{"formula": "Ni2RhIrMo4", "sg": "P4/mmm, no. 123", "xc": "GGA-PBEsol", "C33 [GPa]": 426.5, "C44 [GPa]": 165.2, "Voigt-Reuss-Hill Poisson ratio ν_VRH": 0.312, "longitudinal sound speed in the polycrystalline material [km s⁻¹]": 6.113, "polycrystalline transverse sound velocity [km s⁻¹]": 3.195, "elastic Debye temperature θD [K]": 445.7}
{"formula": "SnPd5Mg", "sg": "P4/mmm, no. 123", "xc": "GGA-PBEsol", "C33 [GPa]": 179.4, "C44 [GPa]": 71.25, "Voigt-Reuss-Hill Poisson ratio ν_VRH": 0.354, "longitudinal sound speed in the polycrystalline material [km s⁻¹]": 4.605, "polycrystalline transverse sound velocity [km s⁻¹]": 2.191, "elastic Debye temperature θD [K]": 287.9}
{"formula": "Pd5GeP", "sg": "P4/mmm, no. 123", "case": "lattice fixed to that of Pd5SnP", "xc": "GGA-PBEsol", "C33 [GPa]": 208.0, "C44 [GPa]": 38.56, "Voigt-Reuss-Hill Poisson ratio ν_VRH": 0.363, "longitudinal sound speed in the polycrystalline material [km s⁻¹]": 4.558, "polycrystalline transverse sound velocity [km s⁻¹]": 2.113, "elastic Debye temperature θD [K]": 285.6}
{"formula": "Ru2BaSbP", "sg": "I4mm, no. 107", "xc": "r²SCAN", "C33 [GPa]": 74.84, "C44 [GPa]": 33.73, "Voigt-Reuss-Hill Poisson ratio ν_VRH": 0.284, "longitudinal sound speed in the polycrystalline material [km s⁻¹]": 4.237, "polycrystalline transverse sound velocity [km s⁻¹]": 2.327, "elastic Debye temperature θD [K]": 273.7}
{"formula": "CdSc2CSn", "sg": "P4/mmm, no. 123", "xc": "GGA-PBEsol", "C33 [GPa]": 176.7, "C44 [GPa]": 57.17, "Voigt-Reuss-Hill Poisson ratio ν_VRH": 0.234, "longitudinal sound speed in the polycrystalline material [km s⁻¹]": 5.540, "polycrystalline transverse sound velocity [km s⁻¹]": 3.264, "elastic Debye temperature θD [K]": 409.3}
{"formula": "NiCo2La6", "sg": "P-31m, no. 162", "xc": "GGA-PBEsol", "C33 [GPa]": 36.02, "C44 [GPa]": 8.20, "Voigt-Reuss-Hill Poisson ratio ν_VRH": 0.300, "longitudinal sound speed in the polycrystalline material [km s⁻¹]": 2.435, "polycrystalline transverse sound velocity [km s⁻¹]": 1.301, "elastic Debye temperature θD [K]": 140.5}
{"formula": "CdLaPTe", "sg": "R-3m, no. 166", "xc": "GGA-PBEsol", "C33 [GPa]": 29.05, "C44 [GPa]": 1.56, "Voigt-Reuss-Hill Poisson ratio ν_VRH": 0.349, "longitudinal sound speed in the polycrystalline material [km s⁻¹]": 2.615, "polycrystalline transverse sound velocity [km s⁻¹]": 1.259, "elastic Debye temperature θD [K]": 136.9}
{"formula": "NbNaS2", "sg": "P-6m2, no. 187", "xc": "r²SCAN", "C33 [GPa]": 158.0, "C44 [GPa]": 32.24, "Voigt-Reuss-Hill Poisson ratio ν_VRH": 0.257, "longitudinal sound speed in the polycrystalline material [km s⁻¹]": 5.944, "polycrystalline transverse sound velocity [km s⁻¹]": 3.400, "elastic Debye temperature θD [K]": 429.1}
{"formula": "MoNiSb2", "sg": "P6_3/mmc, no. 194", "xc": "GGA-PBEsol", "C33 [GPa]": 233.6, "C44 [GPa]": 118.9, "Voigt-Reuss-Hill Poisson ratio ν_VRH": 0.297, "longitudinal sound speed in the polycrystalline material [km s⁻¹]": 5.065, "polycrystalline transverse sound velocity [km s⁻¹]": 2.723, "elastic Debye temperature θD [K]": 343.6}
{"formula": "Ba2CoNaN", "sg": "P4/mmm", "xc": "GGA-PBEsol", "C33 [GPa]": 205.4, "C44 [GPa]": 18.85, "Voigt-Reuss-Hill Poisson ratio ν_VRH": 0.273, "longitudinal sound speed in the polycrystalline material [km s⁻¹]": 3.971, "polycrystalline transverse sound velocity [km s⁻¹]": 2.220, "elastic Debye temperature θD [K]": 254.5}
{"formula": "MoV3C4", "sg": "I4/mmm, no. 139", "xc": "r²SCAN", "C33 [GPa]": 682.4, "C44 [GPa]": 197.4, "Voigt-Reuss-Hill Poisson ratio ν_VRH": 0.225, "longitudinal sound speed in the polycrystalline material [km s⁻¹]": 9.709, "polycrystalline transverse sound velocity [km s⁻¹]": 5.781, "elastic Debye temperature θD [K]": 906.0}
{"formula": "Pd6AuPt", "sg": "P4/mmm", "xc": "r²SCAN", "C33 [GPa]": 225.5, "C44 [GPa]": 70.15, "Voigt-Reuss-Hill Poisson ratio ν_VRH": 0.390, "longitudinal sound speed in the polycrystalline material [km s⁻¹]": 4.235, "polycrystalline transverse sound velocity [km s⁻¹]": 1.798, "elastic Debye temperature θD [K]": 244.0}
{"formula": "ReSTe", "sg": "P6_3mc, no. 186", "xc": "optB88-vdW", "C33 [GPa]": 57.53, "C44 [GPa]": 13.19, "Voigt-Reuss-Hill Poisson ratio ν_VRH": 0.298}
{"formula": "CH4N2Se", "sg": "P4/nmm, no. 129", "xc": "rev-vdW-DF2", "C33 [GPa]": 51.49, "C44 [GPa]": 6.83, "Voigt-Reuss-Hill Poisson ratio ν_VRH": 0.317}
{"formula": "Ca2Ni3Ga", "sg": "R-3m", "xc": "GGA-PBEsol", "C33 [GPa]": 166.4, "C44 [GPa]": 26.07, "Voigt-Reuss-Hill Poisson ratio ν_VRH": 0.312, "longitudinal sound speed in the polycrystalline material [km s⁻¹]": 5.075, "polycrystalline transverse sound velocity [km s⁻¹]": 2.651, "elastic Debye temperature θD [K]": 352.5}
{"formula": "ZrSiS4", "sg": "I4_1/amd, no. 141", "xc": "GGA-PBEsol", "C33 [GPa]": 228.3, "C44 [GPa]": 46.34, "Voigt-Reuss-Hill Poisson ratio ν_VRH": 0.296, "longitudinal sound speed in the polycrystalline material [km s⁻¹]": 6.649, "polycrystalline transverse sound velocity [km s⁻¹]": 3.581, "elastic Debye temperature θD [K]": 433.0}
{"formula": "PtIrFe6Ti8", "sg": "I4/mmm, no. 139", "xc": "r²SCAN", "C33 [GPa]": 300.2, "C44 [GPa]": 79.73, "Voigt-Reuss-Hill Poisson ratio ν_VRH": 0.321, "longitudinal sound speed in the polycrystalline material [km s⁻¹]": 6.120, "polycrystalline transverse sound velocity [km s⁻¹]": 3.142, "elastic Debye temperature θD [K]": 441.9}
{"formula": "Ti4PbSiC2", "sg": "P-6m2", "xc": "GGA-PBEsol", "C33 [GPa]": 285.1, "C44 [GPa]": 107.0, "Voigt-Reuss-Hill Poisson ratio ν_VRH": 0.222, "longitudinal sound speed in the polycrystalline material [km s⁻¹]": 6.605, "polycrystalline transverse sound velocity [km s⁻¹]": 3.947, "elastic Debye temperature θD [K]": 541.2}
{"formula": "AlTa3", "sg": "P4/mmm, no. 123", "xc": "GGA-PBEsol", "C33 [GPa]": 304.9, "C44 [GPa]": 88.09, "Voigt-Reuss-Hill Poisson ratio ν_VRH": 0.319, "longitudinal sound speed in the polycrystalline material [km s⁻¹]": 4.583, "polycrystalline transverse sound velocity [km s⁻¹]": 2.365, "elastic Debye temperature θD [K]": 306.2}
{"formula": "Nb3TiC2Sn2", "sg": "P3m1, no. 156", "xc": "GGA-PBEsol", "C33 [GPa]": 265.4, "C44 [GPa]": 107.2, "Voigt-Reuss-Hill Poisson ratio ν_VRH": 0.282, "longitudinal sound speed in the polycrystalline material [km s⁻¹]": 5.851, "polycrystalline transverse sound velocity [km s⁻¹]": 3.222, "elastic Debye temperature θD [K]": 430.9}
{"formula": "Pt4TaLa2Si3", "sg": "P-4m2, no. 115", "xc": "GGA-PBEsol", "C33 [GPa]": 211.3, "C44 [GPa]": 66.04, "Voigt-Reuss-Hill Poisson ratio ν_VRH": 0.356, "longitudinal sound speed in the polycrystalline material [km s⁻¹]": 4.399, "polycrystalline transverse sound velocity [km s⁻¹]": 2.080, "elastic Debye temperature θD [K]": 263.1}
{"formula": "Ca4AsSe2Cl", "sg": "I4/mmm, no. 139", "xc": "DFT-LDA", "C33 [GPa]": 104.5, "C44 [GPa]": 24.70, "Voigt-Reuss-Hill Poisson ratio ν_VRH": 0.236, "longitudinal sound speed in the polycrystalline material [km s⁻¹]": 5.168, "polycrystalline transverse sound velocity [km s⁻¹]": 3.037, "elastic Debye temperature θD [K]": 346.8}
{"formula": "HfZn2Se4", "sg": "I-42m, no. 121", "xc": "GGA-PBEsol", "C33 [GPa]": 49.80, "C44 [GPa]": 18.03, "Voigt-Reuss-Hill Poisson ratio ν_VRH": 0.301, "longitudinal sound speed in the polycrystalline material [km s⁻¹]": 3.060, "polycrystalline transverse sound velocity [km s⁻¹]": 1.633, "elastic Debye temperature θD [K]": 185.3}
{"formula": "Ca2SeF2", "sg": "P-3m1", "case": "on the lattice of Ca2SF2", "xc": "DFT-LDA", "C33 [GPa]": 171.8, "C44 [GPa]": 58.94, "Voigt-Reuss-Hill Poisson ratio ν_VRH": 0.291, "longitudinal sound speed in the polycrystalline material [km s⁻¹]": 6.246, "polycrystalline transverse sound velocity [km s⁻¹]": 3.388, "elastic Debye temperature θD [K]": 445.3}
{"formula": "ScZr4TiGe4", "sg": "P4/m", "xc": "GGA-PBEsol", "C33 [GPa]": 201.3, "C44 [GPa]": 106.9, "Voigt-Reuss-Hill Poisson ratio ν_VRH": 0.239, "longitudinal sound speed in the polycrystalline material [km s⁻¹]": 5.955, "polycrystalline transverse sound velocity [km s⁻¹]": 3.489, "elastic Debye temperature θD [K]": 435.6}
{"formula": "Cu2CoAl4", "sg": "P4/mmm", "xc": "HSE", "C33 [GPa]": 204.3, "C44 [GPa]": 90.22, "Voigt-Reuss-Hill Poisson ratio ν_VRH": 0.276, "longitudinal sound speed in the polycrystalline material [km s⁻¹]": 6.539, "polycrystalline transverse sound velocity [km s⁻¹]": 3.640, "elastic Debye temperature θD [K]": 504.8}
{"formula": "La2Rh3Cd", "sg": "R-3m", "xc": "r²SCAN", "C33 [GPa]": 205.0, "C44 [GPa]": 25.06, "Voigt-Reuss-Hill Poisson ratio ν_VRH": 0.364, "longitudinal sound speed in the polycrystalline material [km s⁻¹]": 3.973, "polycrystalline transverse sound velocity [km s⁻¹]": 1.837, "elastic Debye temperature θD [K]": 226.2}
{"formula": "Rh2Ga2Sn", "sg": "P-3m1", "xc": "r²SCAN", "C33 [GPa]": 259.9, "C44 [GPa]": 27.30, "Voigt-Reuss-Hill Poisson ratio ν_VRH": 0.360, "longitudinal sound speed in the polycrystalline material [km s⁻¹]": 4.698, "polycrystalline transverse sound velocity [km s⁻¹]": 2.198, "elastic Debye temperature θD [K]": 286.9}
{"formula": "Ti2MnPt2CuAl2", "sg": "P-4m2", "xc": "GGA-PBEsol", "C33 [GPa]": 230.5, "C44 [GPa]": 107.4, "Voigt-Reuss-Hill Poisson ratio ν_VRH": 0.340, "longitudinal sound speed in the polycrystalline material [km s⁻¹]": 5.372, "polycrystalline transverse sound velocity [km s⁻¹]": 2.643, "elastic Debye temperature θD [K]": 368.7}
{"formula": "NaKRbAs", "sg": "P6_3mc, no. 186", "xc": "GGA-PBEsol", "C33 [GPa]": 22.18, "C44 [GPa]": 9.18, "Voigt-Reuss-Hill Poisson ratio ν_VRH": 0.246, "longitudinal sound speed in the polycrystalline material [km s⁻¹]": 3.229, "polycrystalline transverse sound velocity [km s⁻¹]": 1.874, "elastic Debye temperature θD [K]": 192.0}
{"formula": "W2Ru", "sg": "P-3m1", "xc": "r²SCAN", "C33 [GPa]": 491.7, "C44 [GPa]": 86.74, "Voigt-Reuss-Hill Poisson ratio ν_VRH": 0.374, "longitudinal sound speed in the polycrystalline material [km s⁻¹]": 4.986, "polycrystalline transverse sound velocity [km s⁻¹]": 2.238, "elastic Debye temperature θD [K]": 303.0}
{"formula": "Al5Pt2Ti", "sg": "I4/mmm, no. 139", "xc": "GGA-PBEsol", "C33 [GPa]": 240.7, "C44 [GPa]": 80.56, "Voigt-Reuss-Hill Poisson ratio ν_VRH": 0.269, "longitudinal sound speed in the polycrystalline material [km s⁻¹]": 5.441, "polycrystalline transverse sound velocity [km s⁻¹]": 3.058, "elastic Debye temperature θD [K]": 410.6}